First-principles data

Q: What does GGA-PBEsol give for CdHg2MgTe4 (I-4, no. 82)?
A: The mean electron effective mass is 0.04 electron masses.

Q: What does r²SCAN give for Sc2As (P-62m, no. 189) (remark: doubtful: the average over energy may be far from the value at the Fermi level itself, and can even change the other way)?
A: The density of states within about 0.2 eV of the Fermi level is 1.062 states/eV per atom.

Task: estimate the LDA result for Cu3AuI4 (P-43m).
Answer: calculated band gap 0.2 eV

Q: What does HSE06 give for GaAlNP (R3m, no. 160)?
A: The volume is 15 Å³ per atom.

Q: What does r²SCAN give for LaPb3 (R-3m, no. 166) (remark: doubtful)?
A: The density of states within about 0.4 eV of the Fermi level is 0.640 states/eV per atom.

Task: estimate the MACE-MPA-0 (machine-learned potential) result for TaMo8 (I4/mmm) (at 4.5 GPa).
Answer: lowest optical phonon at the zone centre (negative if imaginary) 131.3 cm⁻¹

Q: What does rev-vdW-DF2 give for Pd4InGaAl4 (C2/m, no. 12)?
A: The density of states within about 0.4 eV of the Fermi level is 0.257 states/eV per atom.

Q: What does r²SCAN give for ordered NbSe0.75S0.25 (P-6m2, no. 187) (remark: without LO-TO splitting)?
A: The highest zone-center phonon frequency is 370 cm⁻¹.